formula; space group; system; functional; remark; result
Ta4IrCo; P4/mcc; (101) surface, 3.9 Å film; r2SCAN; -; surface formation energy 2.86 J/m²
MgRh₂Si; P4/mmm; indium on the magnesium site, sublattice concentration 1/8; LDA; -; density of states within about 0.4 eV of the Fermi energy 0.311 states/eV per atom
Bi₂OS₂; P4/nmm; -; rev-vdW-DF2; -; "strong-absorption edge at α = 10 × 10⁴ cm⁻¹ 1.453 eV; R(589 nm) 46.07 %; refractive index at a wavelength of 589 nm 4.162; Im(ñ) at 589 nm 2.055; refractive index at a wavelength of 193 nm 1.018; Im(ñ) at 193 nm 1.817"
PdNi₂P(0 1 0) slab; Cmcm; 8.3 Å thin film; r2SCAN; -; density of states within about 0.2 eV of the Fermi energy 0.587 states/eV per atom
Ru3Cu2Al5; P2/m; -; LDA; doubtful: it includes the strain energy of another functional's geometry; formation energy per atom -0.56 eV per atom
Au4CuSn3; P-6m2; neutral Cu-on-Sn antisite (site 1 of 2), 32-atom cell, from the pure elements; PET-OMat-S (machine-learned potential); -; energy of formation 0.88 eV
HfZrSn₂S₈; P2/m; -; r2SCAN+D3(BJ); -; "unit cell dimension a 6.391 angstrom; lattice constant b 3.644 angstrom; unit-cell edge length c 11.83 angstrom"
ScIn₃Ga₄N₈; Pm; arsenic on the nitrogen site (site 8 of 8), sublattice concentration 1/16; r2SCAN; -; "unit cell dimension a 5.920 angstrom; lattice constant b 3.414 angstrom; unit-cell edge length c 10.96 angstrom; mean dopant–neighbour distance over the 4 closest atoms 2.356 angstrom; change in average atomic volume 4.360 %"
CeNi9Si2; I41/amd; neutral Ni vacancy (12-fold site), 24-atom cell, from the pure elements; HSE06; doubtful: it includes the strain energy of another functional's geometry; energy of formation 1.70 eV
Cu2Ti3O8; C2/m; neutral Ti vacancy (site 2 of 2), 26-atom cell, from the pure elements; PBEsol; "not the ground state; doubtful"; energy of formation 12.30 eV
MgCd₄S₃Te₂; I4̄m2; neutral vacancy on the sulfur sublattice (site 1 of 2), 30-atom supercell; r2SCAN; -; "mean radial shift ⟨Δr⟩ of the defect's first neighbours (negative if inward) -0.387 angstrom; maximum host-atom displacement 0.640 angstrom"
La₂Rh₂Pd(1 0 1) slab; P4/mbm; 3.4 Å thin film; HSE06; doubtful: it includes the strain energy of another functional's geometry; surface formation energy 0.91 J/m²
Zn₂NBr(1 0 0) slab; Pna2₁; 6.2 Å thin film; PBEsol; -; ionization potential 5.69 eV
Sr₂Mg₆Zn₃; P31m; neutral vacancy on the strontium sublattice, 33-atom supercell; PBEsol; -; density of states within about 0.4 eV of the Fermi energy 0.606 states/eV per atom
SnSi3; P1; -; r2SCAN; -; "strong-absorption edge at α = 10 × 10⁴ cm⁻¹ 1.579 eV; R(589 nm) 56.96 %; refractive index at a wavelength of 589 nm 6.178; Im(ñ) at 589 nm 2.428; refractive index at a wavelength of 193 nm 0.835; Im(ñ) at 193 nm 2.592"
MgYNi₂Ga₂; P3̄m1; -; SevenNet-l3i5 (machine-learned potential); -; "single-crystal elastic constant C44 26.89 GPa; Poisson's ratio (Voigt–Reuss–Hill average) 0.359; isotropic aggregate V_P 4.803 km s⁻¹; aggregate shear-wave velocity V_S 2.255 km s⁻¹; Debye temperature from elastic constants 294.7 K"
La₄GaSb(1 0 0) slab; C2/c; 8.2 Å thin film; MACE-MPA-0 (machine-learned potential); -; surface formation energy 0.81 J/m²
La₂NBi; P4/nmm; -; BEEF-vdW; -; density of states within about 0.2 eV of the Fermi energy 0.110 states/eV per atom
NbSe₂; P6̄m2; germanium on the selenium site (site 4 of 4), sublattice concentration 1/24; GFN1-xTB (tight binding); -; density of states within about 0.4 eV of the Fermi energy 1.194 states/eV per atom
Ca₂TeF₂; Fmmm; -; PET-MAD-S 1.6 (machine-learned potential); -; bulk elastic modulus 57 GPa
orthorhombic GdNiO₃(1 0 0) slab; -; 5.5 Å thin film; HSE06; -; highest spin moment of any atom 6.923 μB
Hf₂N₂Se; P3̄m1; -; PET-OMat-S (machine-learned potential); -; atomic volume 15.1 Å³ per atom
Ga2V2O7; C2/m; -; HSE06; -; magnetization M 0.18 μB per atom
Sn₅Ge₇; P3; arsenic on the germanium site (next to 4 Sn), sublattice concentration 1/21; r2SCAN; -; density of states within about 0.4 eV of the Fermi energy 0.183 states/eV per atom